DFT results

third TS in the B-N bond-breaking reaction between OH⁻(aq) and the SiBN model cluster B(OH)2-NHSiH3, 3 further explicit waters, etchant at 1 mol/L, associative path; at this point: B-N breaks
functional: ωB97M-V/SMD//B3LYP-D4
Wiberg bond order between the central B and the leaving N: 0.29
q_IAO(central B): 0.89 e
IAO charge on the leaving N: -0.94 e

first transition state in the aqueous cleavage of the B-N bond of B(OH)2-NHBH2 (a cluster model of boron nitride) by OH⁻, 3 further explicit waters, etchant at 1 mol/L, associative path; at this point: B-O forms and H transfer
functional: ωB97M-V/SMD//B3LYP-D4
Wiberg bond order between the central B and the leaving N: 0.81
q_IAO(central B): 0.88 e
IAO charge on the leaving N: -0.83 e
forming-bond B–O Wiberg index: 0.29

intermediate 1 in the scission of the B-N bond of SiBN (cluster model B(OH)2-NHSiH3) by HF in an aqueous medium, 3 further explicit waters, etchant at 1 mol/L, associative path; at this point: adduct
functional: ωB97M-V/SMD//B3LYP-D4
Wiberg bond order between the central B and the leaving N: 0.81
q_IAO(central B): 0.90 e
IAO charge on the leaving N: -1.04 e
Wiberg bond order of the new B–F bond: 0.69

first intermediate in the aqueous cleavage of the B-N bond of B(NH2)(OH)-NHB(NH2)2 (a cluster model of boron nitride) by OH⁻, 3 further explicit waters, etchant at 1 mol/L, associative path; at this point: adduct
functional: ωB97M-V/SMD//B3LYP-D4
Wiberg bond order between the central B and the leaving N: 0.81
q_IAO(central B): 0.79 e
IAO charge on the leaving N: -0.88 e

fourth transition state in the aqueous cleavage of the B-N bond of B(OH)2-NHBH2 (a cluster model of boron nitride) by HF with H3O⁺, 3 further explicit waters, etchant at 1 mol/L, its parts already together, associative path; at this point: B-N breaks and H transfer
functional: ωB97M-V/SMD//B3LYP-D4
Wiberg bond order between the central B and the leaving N: 0.27
q_IAO(central B): 1.01 e
IAO charge on the leaving N: -0.77 e

intermediate in the aqueous cleavage of the B-N bond of B(OH)2-NHBH2 (a cluster model of boron nitride) by F⁻, 3 further explicit waters, etchant at 1 mol/L, associative path; at this point: adduct
functional: ωB97M-V/SMD//B3LYP-D4
Wiberg bond order between the central B and the leaving N: 0.77
q_IAO(central B): 0.90 e
IAO charge on the leaving N: -0.81 e
Wiberg bond order of the new B–F bond: 0.64

third transition state in the aqueous cleavage of the B-N bond of B(OH)2-NHBH2 (a cluster model of boron nitride) by H3PO4, 3 further explicit waters, etchant at 1 mol/L, associative path; at this point: 4 H transfers
functional: ωB97M-V/SMD//B3LYP-D4
Wiberg bond order between the central B and the leaving N: 0.66
q_IAO(central B): 0.88 e
IAO charge on the leaving N: -0.81 e

first transition state in the aqueous cleavage of the B-N bond of B(OH)2-NHB(NH2)2 (a cluster model of boron nitride) by F⁻, 3 further explicit waters, etchant at 1 mol/L, associative path; at this point: B-F forms
functional: ωB97M-V/SMD//B3LYP-D4
Wiberg bond order between the central B and the leaving N: 0.92
q_IAO(central B): 0.87 e
IAO charge on the leaving N: -0.86 e
forming-bond B–F Wiberg index: 0.27

first transition state in the aqueous cleavage of the B-N bond of B(NH2)(OH)-NHB(NH2)2 (a cluster model of boron nitride) by HF2⁻, 3 further explicit waters, etchant at 1 mol/L, associative path; at this point: B-F forms
functional: ωB97M-V/SMD//B3LYP-D4
Wiberg bond order between the central B and the leaving N: 1.05
q_IAO(central B): 0.84 e
IAO charge on the leaving N: -0.84 e
forming-bond B–F Wiberg index: 0.18

fourth transition state in the aqueous cleavage of the B-N bond of B(OH)2-NHB(NH2)2 (a cluster model of boron nitride) by F⁻, 3 further explicit waters, etchant at 1 mol/L, associative path; at this point: B-N breaks
functional: ωB97M-V/SMD//B3LYP-D4
Wiberg bond order between the central B and the leaving N: 0.28
q_IAO(central B): 0.90 e
IAO charge on the leaving N: -0.78 e

first activated complex in the rupture of the B-N bond of the SiBN model cluster B(OH)2-NHSiH3 by the combined action of HF and H3O⁺ in aqueous medium, 3 further explicit waters, etchant at 1 mol/L, its parts already together, associative path; at this point: B-F forms and H transfer
functional: ωB97M-V/SMD//B3LYP-D4
Wiberg bond order between the central B and the leaving N: 0.72
q_IAO(central B): 0.93 e
IAO charge on the leaving N: -0.84 e
forming-bond B–F Wiberg index: 0.18

third transition state in the aqueous cleavage of the B-N bond of B(OH)2-NHSiH3 (a cluster model of SiBN) by acid hydrolysis with H3O⁺, 3 further explicit waters, etchant at 1 mol/L, associative path; at this point: B-N breaks
functional: ωB97M-V/SMD//B3LYP-D4
Wiberg bond order between the central B and the leaving N: 0.21
q_IAO(central B): 0.94 e
IAO charge on the leaving N: -0.95 e